DFT results

Compound & Space group & Functional & Result \\
\hline
TiBaTeO$_6$ & P312 & Boltzmann equation in r2SCAN & wave-like tunneling fraction of the lattice thermal conductivity at room temperature from the Boltzmann transport equation with r2SCAN 3.48 %; lattice thermal conductivity anisotropy ratio κ$_{max}$/κ$_{min}$ at room temperature (BTE, r2SCAN) 1.71; lowest directional κ$_L$ at room temperature (r2SCAN, phonon BTE) 3.42 W/mK; mean relative phonon linewidth at room temperature (r2SCAN) 1.7 %; directionally averaged lattice contribution to the thermal conductivity at room temperature (DFT, r2SCAN) 5.05 W/mK \\
Mn$_2$TaB$_4$(015) slab & Immm & r²SCAN & workfunction 4.48 eV \\
Zn$_4$AuPt$_2$ & R$\bar{3}$m & r²SCAN & mass density 12.83 g cm⁻³; energy relative to competing phases 44 meV atom⁻¹; cohesive energy E$_c$ 3.38 eV/atom; density of states at the Fermi level 0.32 per eV per atom \\
Cu$_4$SrSi$_3$(210) slab & P4/mmm & r²SCAN & workfunction 3.73 eV \\